Simulation summary

DFT (r2SCAN) predicts that WMoNi6 [Pmm2] has a G of 103 GPa, a tensile modulus of 273 GPa, a transverse contraction ratio of 0.33, a density of 11.4 g cm⁻³, an incompressibility K of 264 GPa and an A^U of 0.49.

DFT (r2SCAN) predicts that MgCoGa$_2$ intermetallic [P2$_1$/c, no. 14] has a G of 61.8 GPa, a tensile modulus of 153 GPa, a transverse contraction ratio of 0.24, a density of 6.22 g cm⁻³, an incompressibility K of 97.7 GPa and an A^U of 0.20.

r²SCAN+rVV10 predicts that AgIn2AsS2 [I-4m2] has a G of 17.3 GPa, a tensile modulus of 47.4 GPa, a transverse contraction ratio of 0.37, a density of 5.17 g cm⁻³, an incompressibility K of 61.0 GPa and an A^U of 0.81.

r²SCAN+rVV10 predicts that C$_{32}$H$_{32}$N$_2$ [P-1, no. 2] has a G of 4.3 GPa, a tensile modulus of 11.6 GPa, a transverse contraction ratio of 0.36, a density of 1.33 g cm⁻³, an incompressibility K of 13.3 GPa and an A^U of 2.8.

DFT (r2SCAN) predicts that TiV$_5$ intermetallic [P-1, no. 2] has a G of 56.3 GPa, a tensile modulus of 149 GPa, a transverse contraction ratio of 0.33, a density of 5.99 g cm⁻³, an incompressibility K of 142 GPa and an A^U of 0.40.

DFT (r2SCAN) gives Sr$_2$Pd$_4$GeSi$_3$ [P-4m2, no. 115] a G of 39.5 GPa, a tensile modulus of 105 GPa, a transverse contraction ratio of 0.33, a density of 6.69 g cm⁻³, an incompressibility K of 101 GPa and an A^U of 0.61.

DFT (r2SCAN) predicts that RhZn$_2$Ga intermetallic [P2$_1$/m, no. 11] has a G of 51.0 GPa, a tensile modulus of 136 GPa, a transverse contraction ratio of 0.33, a density of 8.99 g cm⁻³, an incompressibility K of 136 GPa and an A^U of 0.51.

DFT (r2SCAN) predicts that RhIn$_3$ intermetallic [P4$_2$/mnm, no. 136] has a G of 48.9 GPa, a tensile modulus of 124 GPa, a transverse contraction ratio of 0.27, a density of 8.37 g cm⁻³, an incompressibility K of 86.9 GPa and an A^U of 0.24.

DFT (r2SCAN) predicts that CaAg$_2$HfF$_8$ (calcium silver hafnium fluoride) [Pmmm, no. 47] has a G of 28.1 GPa, a tensile modulus of 75.3 GPa, a transverse contraction ratio of 0.34, a density of 5.87 g cm⁻³, an incompressibility K of 78.0 GPa and an A^U of 0.81.

r²SCAN+rVV10 predicts that KSn$_2$Se$_4$ (potassium tin selenide) [Cm, no. 8] has a G of 9.5 GPa, a tensile modulus of 24.5 GPa, a transverse contraction ratio of 0.29, a density of 4.35 g cm⁻³, an incompressibility K of 19.2 GPa and an A^U of 1.4. When KSn2Se4 (monoclinic) is measured, the density is 4.38 g/cm³ (single crystal, calculated from X-ray cell).

DFT (r2SCAN) gives Zn$_2$Al$_7$ intermetallic [P-31m, no. 162] a G of 35.6 GPa, a tensile modulus of 94.5 GPa, a transverse contraction ratio of 0.33, a density of 3.76 g cm⁻³, an incompressibility K of 91.4 GPa and an A^U of 0.09.

r²SCAN+rVV10 predicts that SnTeSe [C2/m, no. 12] has a G of 15.3 GPa, a tensile modulus of 39.0 GPa, a transverse contraction ratio of 0.28, a density of 6.09 g cm⁻³, an incompressibility K of 22.7 GPa and an A^U of 3.4.

r²SCAN+rVV10 gives SrIn2Bi [P4/mmm] a G of 17.9 GPa, a tensile modulus of 46.5 GPa, a transverse contraction ratio of 0.30, a density of 7.42 g cm⁻³, an incompressibility K of 38.1 GPa and an A^U of 0.19.

DFT (r2SCAN) predicts that LaCuAg [C2/m] has a G of 17.2 GPa, a tensile modulus of 47.7 GPa, a transverse contraction ratio of 0.38, a density of 7.80 g cm⁻³, an incompressibility K of 65.9 GPa and an A^U of 2.4.

r²SCAN+rVV10 gives ScSbSe$_3$ [P2$_1$/m, no. 11] a G of 17.2 GPa, a tensile modulus of 44.0 GPa, a transverse contraction ratio of 0.28, a density of 5.10 g cm⁻³, an incompressibility K of 30.4 GPa and an A^U of 2.0.

r²SCAN+rVV10 predicts that YPSe3S [P-1] has a G of 12.8 GPa, a tensile modulus of 32.4 GPa, a transverse contraction ratio of 0.27, a density of 4.17 g cm⁻³, an incompressibility K of 20.4 GPa and an A^U of 2.5.